According to PBE, AgScP2S6 (P-31c) has a net spin moment of 0.00 μ_B/atom.
According to r2SCAN+rVV10, Cs1 S3 Ta1 (Pnma) has a net spin moment of 0.00 μ_B/atom.
According to PBE, thallium antimony ditelluride (R-3m) has a net spin moment of 0.00 μ_B/atom.
At the r2SCAN level, Be4 Ir9 La2 Pb2 (P6/mmm) shows a net spin moment of 0.00 μ_B/atom.
At the r2SCAN level, Hg1 Ir2 Li1 Te4 (P-3m1) shows a net spin moment of 0.00 μ_B/atom.
According to HSE06, BaSr5O6 (P4/mmm) has a net spin moment of 0.00 μ_B/atom.
At the r2SCAN level, Fe1 O5 Si1 V1 (C2/c) shows a net spin moment of 0.38 μ_B/atom.
According to r2SCAN, C1 Mn3 N1 (I4mm) has a net spin moment of 0.00 μ_B/atom.
According to r2SCAN, Cu3 H6 Ir1 (R-3c) has a net spin moment of 0.00 μ_B/atom.
According to HSEsol, RbPbF3 (I4/mcm) has a net spin moment of 0.00 μ_B/atom.
At the PBEsol level, TiOsP (P-62m) shows a net spin moment of 0.00 μ_B/atom.
According to rev-vdW-DF2, Al2 Hg1 Te4 (I-42m) has a net spin moment of 0.00 μ_B/atom.
According to r2SCAN+U, Cr1 F6 Ni1 Rb1 (F-43m) has a net spin moment of 0.56 μ_B/atom.
At the r2SCAN level, LuHgF3 (Pm-3m) shows a net spin moment of 0.00 μ_B/atom.
At the PBE level, rubidium silicate (Cmcm) shows a net spin moment of 0.00 μ_B/atom.
At the PBE level, In2 Ir1 Li1 (Fm-3m) shows a net spin moment of 0.00 μ_B/atom.